Computed values

Formula; Symmetry; Method; Mass per unit volume [g/cm3]
NiVO(OH)4·H2O; P1; GGA-PBEsol; 3.59